Relaxed structures from a DFT study of the gas-phase ligand exchange Sb(N(CH3)2)3 + AlH3 → SbH(N(CH3)2)2 + AlH2(N(CH3)2)

They can include metastable forms and fragments. Learned potentials proposed many of the starting structures.

A free molecule (4 C, 13 H, 2 N and 1 Sb atoms, singlet), relaxed in ωB97X-D3(BJ):
20
pbc="F F F"
Sb -0.405 1.455 0.915
C 0.311 -1.437 1.527
H 0.438 -1.957 0.556
H 0.865 -2.02 2.287
H -0.756 -1.472 1.793
N 0.781 -0.067 1.501
C 2.196 0.04 1.198
H 2.511 1.096 1.195
H 2.462 -0.397 0.212
H 2.799 -0.484 1.963
C -1.745 -0.348 -1.133
H -2.322 -0.649 -0.246
H -1.03 -1.164 -1.366
H -2.449 -0.275 -1.983
N -1.094 0.925 -0.905
C -0.35 1.395 -2.058
H 0.123 2.366 -1.843
H 0.449 0.692 -2.376
H -1.023 1.539 -2.924
H -1.762 0.761 1.686

The products' complex (1 Al, 6 C, 21 H, 3 N and 1 Sb atoms, singlet), relaxed in ωB97X-D3(BJ):
32
pbc="F F F"
Sb -0.51 -0.092 0.917
C 1.311 -1.045 -1.355
H 1.688 -0.937 -2.386
H 0.975 -2.083 -1.209
H 2.137 -0.835 -0.663
N 0.211 -0.098 -1.125
C -0.918 -0.422 -2.014
H -1.738 0.294 -1.865
H -1.298 -1.439 -1.816
H -0.605 -0.36 -3.069
C -1.613 2.844 -0.024
H -1.643 3.936 -0.2
H -2.274 2.626 0.838
H -2.052 2.359 -0.91
N -0.258 2.366 0.209
C 0.347 3.037 1.347
H 0.317 4.138 1.244
H -0.18 2.786 2.292
H 1.399 2.735 1.456
C 1.185 -2.626 1.567
H 1.913 -1.833 1.794
H 1.597 -3.235 0.737
H 1.122 -3.287 2.453
N -0.105 -2.053 1.257
C -1.128 -3.04 0.992
H -0.913 -3.651 0.09
H -1.242 -3.743 1.84
H -2.105 -2.551 0.835
Al 0.772 1.793 -1.24
H 1.017 0.301 1.55
H 0.262 2.311 -2.668
H 2.33 1.805 -0.875

The reactants' complex (1 Al, 6 C, 21 H, 3 N and 1 Sb atoms, singlet), relaxed in ωB97X-D3(BJ):
32
pbc="F F F"
Sb -0.299 0.838 0.814
C -0.723 -2.18 0.632
H 0.194 -2.79 0.543
H -1.045 -1.875 -0.373
H -1.519 -2.815 1.065
N -0.505 -1.014 1.467
C -0.111 -1.328 2.828
H 0.036 -0.407 3.412
H 0.836 -1.898 2.859
H -0.896 -1.928 3.326
C 1.225 -0.193 -1.701
H 0.806 -1.17 -1.436
H 2.212 -0.354 -2.167
H 0.561 0.287 -2.436
N 1.388 0.625 -0.49
C 1.928 1.96 -0.813
H 2.904 1.858 -1.311
H 1.253 2.532 -1.469
H 2.086 2.529 0.117
C -1.731 1.687 -1.632
H -2.262 1.37 -2.548
H -2.271 2.569 -1.227
H -0.73 2.02 -1.938
N -1.648 0.58 -0.691
C -2.978 0.174 -0.253
H -2.91 -0.617 0.507
H -3.568 1.011 0.175
H -3.551 -0.225 -1.109
Al 2.678 -0.231 0.781
H 2.39 -1.804 0.722
H 2.144 0.526 2.112
H 4.106 0.259 0.238
